Simulation summary

Q: What does r²SCAN + defect scattering theory give for Ge on Si's site in WSi2 (I4/mmm) (remark: not checked against measurements; only the initial slope, as a whole at.% may add far less; may not be converged with the cell's size)?
A: The residual resistivity in the dilute limit (averaged over directions) is 0.146 μΩ cm per at.%, the residual resistivity in the dilute limit (along a) is 0.117 μΩ cm per at.% and the residual resistivity in the dilute limit (along c) is 0.204 μΩ cm per at.%.

Q: What does PBEsol give for Nb<sub>In</sub> in zinc-blende InP (F-43m) (charge state +2) (remark: from a small supercell, whose images affect the defect strongly)?
A: The distance from Nb to P (the 4 nearest P) is 2.40 Å and the stretching force constant between Nb and P (the 4 nearest P) is 9.0 eV/Å².

Q: What does ωB97X-D3(BJ) give for the gas-phase protolysis NbBr5 + HCl → NbBr4Cl + HBr?
A: The Nb-Cl distance (new bond in the first product) is 2.30 Å, the Nb-Cl Mayer bond order (new bond in the first product) is 1.14, the Hirshfeld charge on the Nb in the first product is 0.63 e, the H-Br distance (new bond in the second product) is 1.42 Å and the H-Br Mayer bond order (new bond in the second product) is 0.99.

Task: estimate the r2SCAN result for the 4H polytype of SiC (P6₃mc) in which aluminum occupies 0.781% of the silicon sites (3.8×10²⁰ dopants per cm³) (periodic array of neutral dopants, site beside 4 C (hexagonal), at the undoped r2SCAN lattice, site symmetry 3m) (remark: the same calculation in HSE06 missed its lab check; another form is close in energy, and other methods may prefer it).
Answer: change from spin-orbit coupling in the optical effective mass (undoped host with as many holes in rigid bands) 1 %